| formula | space group | method | shear modulus [GPa] | Young's modulus [GPa] |
|---|---|---|---|---|
| Y2ScO3N | R3m | r²SCAN | 52 | 141 |
| TiLiO2 | #12 | GGA-PBEsol | 117 | 286 |
| Mn2Li2Te3 | #164 | r²SCAN+rVV10 | 12 | 30 |
| ScY9B14O3 | #156 | r²SCAN | 144 | 334 |